Simulation summary

| Formula | Theory | Remark | Result |
|---|---|---|---|
| CCHCO* dissociation into CHC* and CO* on Ru(10-15) | harmonic transition-state theory on optB88-vdW//rev-vdW-DF2 | the same calculation in rev-vdW-DF2 missed its lab check on barriers | log10 of the forward rate constant in s⁻¹ (200 °C) 11.7; log10 of the forward rate constant in s⁻¹ (300 °C) 12.1; log10 of the forward rate constant in s⁻¹ (400 °C) 12.3; log10 of the backward rate constant in s⁻¹ (300 °C, per site at unit coverages) 1.9 |
| CH3CNCH3* dissociation to CH3NCCH2* + H* on Si-terminated RhSi(011), a MnP-type structure indexed with b < a < c | harmonic transition-state theory on rev-vdW-DF2 | this method missed its lab check on barriers | log10 of the forward rate constant in s⁻¹ (200 °C) 0.9; log10 of the forward rate constant in s⁻¹ (300 °C) 2.9; log10 of the forward rate constant in s⁻¹ (400 °C) 4.3; log10 of the backward rate constant in s⁻¹ (300 °C, per site at unit coverages) 6.3 |
| reaction MoCp2Cl2* + Si(CH3)3* → MoCp2Cl* + SiCl(CH3)3* on Mo(110) | harmonic transition-state theory on optB88-vdW//rev-vdW-DF2 | the same calculation in rev-vdW-DF2 missed its lab check on barriers; the barrier may be far too high, as the path may not begin at the reactant's lowest pose | log10 of the forward rate constant in s⁻¹ (200 °C, per site at unit coverages) -16.5; log10 of the forward rate constant in s⁻¹ (300 °C, per site at unit coverages) -11.2; log10 of the forward rate constant in s⁻¹ (400 °C, per site at unit coverages) -7.6; log10 of the backward rate constant in s⁻¹ (300 °C, per site at unit coverages) -26.6 |
| the reaction AlH(CH3)2Br* → Al(CH3)2Br* + H* on Al/Sc-terminated Al3Sc(111) | harmonic transition-state theory on RPBE//rev-vdW-DF2 | only an estimate, as no saddle converged | log10 of the forward rate constant in s⁻¹ (200 °C) 11.7; log10 of the forward rate constant in s⁻¹ (300 °C) 11.7; log10 of the forward rate constant in s⁻¹ (400 °C) 11.8; log10 of the backward rate constant in s⁻¹ (300 °C, per site at unit coverages) 9.6 |